DFT results

Crystal	System	Functional	Remark	Distance from the attacked Ga to the leaving O [Å]	Distance from the attacked Ga to the molecule's Br [Å]	Distance from the molecule's Br to the transferred H [Å]	Distance from the leaving O to the transferred H [Å]
amorphous InGaZnO4	reaction Ga-O + HBr → Ga-Br + H-O of one molecule with one Ga-O bond, at one 1.87 Å bond picked for a low transition state, with the attacked Ga bonded to 5 O, and the leaving O to 2 Ga and 1 Zn at angles of 115° and 123° to the bond, in the product	r2SCAN+rVV10	a learned potential made the glass; other bonds change too; the molecule falls apart with no barrier; the attacked bond doesn't fully break	1.95	2.82	2.95	1.06